PdScSi [P31m, no. 157], Y(Sc) defect, 1 out of 9
functional: DFT-LDA
density of states within about 0.4 eV of the Fermi level: 0.548 states/eV per atom